Simulation summary

LaPd₄Zn (Cmmm), (100) plane strained biaxially by -4.5%, remaining dimensions unchanged by DFT-HSE06 -> calculated Eg 0.00 eV